Calculated properties

compound, symmetry, case, method, result
TiAgAl5, Cm, -, r²SCAN+rVV10, volume 16.3 Å³ per atom
CsAuTe2Se, C2/c, "(010) surface, 13.2 Å film", HSE06, surface energy 0.08 J/m²
rhombohedral LaAlO3, R-3c, "molybdenum at the aluminum position (Mo_Al), 1 of 8 replaced", RS-DDH, calculated gap between filled and empty levels 3.631 eV; net spin moment of the cell 3 μB; largest spin moment on one atom 1.775 μB
monoclinic Fe5MnCoNi5, Cm, -, MEAM (force field), shear modulus (Hill average) 67.98 GPa; Young's modulus (Hill average) 180.9 GPa; highest zone-centre vibration of the computed cell 279.4 cm⁻¹; energy of mixing from Fe5Co2Ni5 and Fe5Mn2Ni5 in the C2/m structure -3.366 meV/atom; Poisson's ratio (Hill average) 0.330; longitudinal speed of sound in a polycrystal 5.705 km/s